At the r²SCAN+U level, Tl2Nb6VCl18 (R-3) (at 300 K) shows a frequency below which phonons contribute 50% of κL in 100 nm grains of 72 1/cm and a frequency below which phonons contribute 90% of κL in 100 nm grains of 225 1/cm.